1. Na$_2$GeO$_3$ [Cmc2$_1$], +2.25% equibiaxial strain in (001), other strain components zero: HSE06@PBE calculated E$_g$^dir 4.920 eV